Simulation summary

[LDA] t-Hf0.5Zr0.5O2:Y (P42/nmc) with 6.25% Y on the cation sublattice and 1.56% charge-compensating V_O on the O sublattice, in-plane lattice fixed to the polar phase's (111) plane at -1% biaxial strain, most stable orientation of this phase, one Hf15Zr15Y2O63 special quasirandom structure (remark: the same calculation in r2SCAN+rVV10 missed its lab check): energy relative to the polar Pca21 film = -1.1 meV per formula unit
[HSE06-D3(BJ)//r2SCAN+rVV10] otherwise H-saturated 4H-SiC(000-1), reaction SiH2Cl2(g) → SiH2Cl* + Cl* (dissociative adsorption) at two neighbouring top atoms (bare C and bare C), 0.98 nm² simulation cell (remark: not checked against measurements): adsorption energy before reaction (negative if bound) = -0.53 eV, reaction energy (from the separated reactants to the product) = -3.26 eV
[RPBE//rev-vdW-DF2] Al(N(CH3)2)2Cl(ad) → Al(N(CH3)2)Cl(ad) + N(CH3)2(ad) on CoAl(110) (Al/Co-terminated) (remark: this method puts whole depositions too far uphill): reaction energy (each species adsorbed separately) = 0.10 eV
[LAK on r2SCAN geometries] In-Ga-O in the amorphous phase (In:Ga at. ratio 1:1), In atom (bonded to 5 O at 2.04 to 2.25 Å), pristine, quenched model 4 (remark: such values missed their lab check, which had only other elements; a learned potential made the glass): quadrupole coupling C_Q of ¹¹⁵In = -336 MHz
[r2SCAN+rVV10] freestanding anatase (I41/amd) TiO2 (001) slab with 5 cation layers, bare surfaces (remark: the same calculation in HSE06 missed its lab check; the k-mesh can miss a band edge): ionisation energy (from the bulk band edge, mean of both faces) = 7.22 eV
[rev-vdW-DF2] surface-bound CH3NH on silicon-terminated Mo5Si3(110): net Bader charge on the adsorbate = -0.42 e, work function change on adsorption (one adsorbate per 1.01 nm²) = -0.46 eV, highest harmonic wavenumber of the adsorbate = 3349 cm-1
[DD-RSH-CAM] monoclinic ZrO2 (P21/c), Ru on Zr's site: emission width at 300 K (hole capture at charge -1) = 0.65 eV
[harmonic transition-state theory on r2SCAN+rVV10//rev-vdW-DF2] the reaction SiHBr2* → SiBr2* + H* on Mo(111) (remark: the same calculation in rev-vdW-DF2 missed its lab check on barriers; the path may rise further; only an estimate, as no saddle converged; further bonds break past the saddle): log10 of the forward rate constant in s⁻¹ (200 °C) = 10.9, log10 of the forward rate constant in s⁻¹ (300 °C) = 11.4, log10 of the forward rate constant in s⁻¹ (400 °C) = 11.7, log10 of the backward rate constant in s⁻¹ (300 °C, per site at unit coverages) = 7.9
[HSE] A-La2O3, phosphorus substituting for oxygen, 2d position, mixed 4 La + 3 O coordination, mean bond length 2.60 Å (remark: r2SCAN misplaces the host's 4f levels; an unsure finite-size correction; the host's gap may be too narrow; not checked against measurements): transition level above valence band (+5/-1) = 2.97 eV, transition level below conduction band (+5/-1) = 2.31 eV
[RPBE ΔSCF on r2SCAN+rVV10 geometries] pristine TiN(100), surface Ti atom (bonded to 5 N, and to O of the adsorbate; 0.1 Å above the adsorbate-free surface's top heavy atom; one of 2 alike) beside the adsorbed product of the step MoO2Cl* → MoO2* + Cl* (earlier: MoO2Cl2 dissociates at its bond to Cl), adsorption density 0.86 nm⁻² (remark: its lab check passed, but had no case like this; its calibration, in a metal, may not carry over; the product may have lower forms): core-level Ti 2p3/2 binding energy (from the Fermi level, calibrated to one measured line) = 455.15 eV
[r2SCAN on r2SCAN+rVV10 geometries] a-C:H with 36 at.% H (modeled as C96H54), one N2 molecule, bottleneck of one simulation box, all-C ring of size 21, nearest atom of the unperturbed glass 1.34 Å from the center, minimum guest–host separation r(N···H) = 2.03 Å (remark: not checked against measurements; the glass is a bond-switching model; for the intact gas, which may also react with the glass): barrier to permeation (highest point of the easiest path through the glass, relative to the free gas) = 1.66 eV, barrier to diffusion (highest point of the easiest path through the glass, relative to the lowest site) = 1.74 eV
[LAK] Tl2Au (I4/mcm), geometry optimized at the r²SCAN level: product ρλ of resistivity and mean free path (constant mean free path, along a) = 16.7 ×10⁻¹⁶ Ω m², product ρλ of resistivity and mean free path (constant mean free path, along c) = 20.9 ×10⁻¹⁶ Ω m², product ρλ of resistivity and mean free path (constant mean free path, from the conductivity's mean over directions) = 17.9 ×10⁻¹⁶ Ω m²